- NaCl-type plutonium antimonide(001) slab, 9.2 Å thick film: MACE-MPA-0 (machine-learned potential) surface formation energy 0.6 J m⁻²
- Fr2Te3(110) slab (Cmc21), 20.8 Å thick film: DFT-PBEsol surface formation energy 0.2 J m⁻²
- Au2Cu3In (P-62m), (10-10) surface, 12.7 Å film: DFT (r2SCAN) (remark: doubtful: the cells may differ in a second way, such as a distortion that only some of them made, so their differences needn't come from the stated change) surface formation energy 1.0 J m⁻²
- NpAsS (P4/nmm), (100) surface, 5.7 Å film: DFT (LDA) surface formation energy 1.5 J m⁻²
- CoSrNa2O4(100) slab (I-4), 11.4 Å thick film: PET-OMat-S+D3(BJ) (machine-learned potential) surface formation energy 0.9 J m⁻²
- AgAuSc(100) slab (P4/nmm), 8.8 Å thick film: optB88-vdW (remark: doubtful: it includes the strain energy of another functional's geometry) surface formation energy 1.7 J m⁻²
- AgPd4Ca5(110) slab (P4/mmm), 9.9 Å thick film: SG4 (remark: doubtful: it includes the strain energy of another functional's geometry) surface formation energy 0.8 J m⁻²
- SnMgNa2Se4(100) slab (I-4), 6.9 Å thick film: HISS (remark: doubtful: it includes the strain energy of another functional's geometry) surface formation energy 0.3 J m⁻²